First-principles data

Q: What does DFT-PBE give for rhombohedral ordered Ga0.8Al0.2As (R3m) (at the lattice parameters of Ga4AlP5) (remark: doubtful)?
A: The mean electron effective mass is 0.35 electron masses.

Task: estimate the DFT-r2SCAN result for orthorhombic InAl5P6 (Pmm2) (remark: doubtful).
Answer: mean electron effective mass 0.36 electron masses